| Crystal | Case | Method | Remark | Result |
|---|---|---|---|---|
| the reaction SiH3N(CH3)2* → N(CH3)2* + SiH3* on Ru/Si-terminated CsCl-type RuSi(110) | - | r2SCAN+rVV10//rev-vdW-DF2 | the same calculation in rev-vdW-DF2 missed its lab check; the saddle has no imaginary mode on a rigid slab; it probably has a faster way to split | forward activation barrier from the adsorbed reactant 1.15 eV; transition-state energy relative to the gas-phase reactant -1.18 eV |
| Ir(CH₂CCH₂)* dissociation into Ir* and CH₂CCH₂* on Si-terminated IrSi(011) (b < a < c setting) | - | r2SCAN+rVV10//rev-vdW-DF2 | the same calculation in rev-vdW-DF2 missed its lab check; DFT didn't follow the whole path | forward activation barrier from the adsorbed reactant 1.06 eV |
| reaction MoO2(acac)* → MoO(acac)* + O* on Mo(110) | acac: acetylacetonate | optB88-vdW//rev-vdW-DF2 | the same calculation in rev-vdW-DF2 missed its lab check; the barrier may be too low, as DFT didn't follow the whole path | forward activation barrier from the adsorbed reactant 0.12 eV |
| surface scission of the Al–N(CH₃)₂ bond, Al(N(CH₃)₂)* → Al* + N(CH₃)₂*, on CoAl(110) with mixed Al/Co termination | - | r2SCAN+rVV10//rev-vdW-DF2 | the same calculation in rev-vdW-DF2 missed its lab check; the slab's lower magnetic state isn't used | forward activation barrier from the adsorbed reactant 1.23 eV |
| SiClF* → SiCl* + F* on the Si-terminated tetragonal WSi₂(112) surface | - | optB88-vdW//rev-vdW-DF2 | the same calculation in rev-vdW-DF2 missed its lab check | forward activation barrier from the adsorbed reactant 0.78 eV |
| NH₂N* → NHN* + H* on Ru(101̄5) | - | r2SCAN+rVV10//rev-vdW-DF2 | the same calculation in rev-vdW-DF2 missed its lab check | forward activation barrier from the adsorbed reactant 0.68 eV |
| CH₂CHCHCH₂O* → CH₂CHCHCH₂* + O* on Rh(111) | - | rev-vdW-DF2 | this method missed its lab check | forward activation barrier from the adsorbed reactant 0.70 eV |
| WHBr* → WBr* + H* on W(110) | - | r2SCAN+rVV10//rev-vdW-DF2 | the same calculation in rev-vdW-DF2 missed its lab check | forward activation barrier from the adsorbed reactant 0.54 eV |
| CH₃C(NH)NH₂* → CH₃C(N)NH₂* + H* on Co(0001) | - | rev-vdW-DF2 | this method missed its lab check | forward activation barrier from the adsorbed reactant 0.77 eV; transition-state energy relative to the gas-phase reactant -0.76 eV |
| reaction Cu(dmap)2* → Cu(CH3N(CH3)CH2CH(CH2)O)(dmap)* + H* on Al-terminated θ-CuAl2(001) precovered with 5.5 CH3 per nm² | 1.83 nm² cell, dmap: 1-dimethylamino-2-propoxide | rev-vdW-DF2 | this method missed its lab check on clean surfaces' barriers; the surface itself rearranges; the layer rearranges into a higher form than its reference, and a lower one may exist | forward activation barrier from the adsorbed reactant 1.66 eV; transition-state energy relative to the gas-phase reactant -1.97 eV |
| reaction chain-C6* → CCCC* + C2* on Si-terminated tetragonal MoSi2(112) | chain-C6: a chain of bare carbon atoms | RPBE//rev-vdW-DF2 | - | forward activation barrier from the adsorbed reactant 2.29 eV |
| AlH₃* → AlH₂* + H* on Al/Rh-terminated RhAl(110) | - | RPBE//rev-vdW-DF2 | - | forward activation barrier from the adsorbed reactant 0.04 eV; transition-state energy relative to the gas-phase reactant -2.71 eV |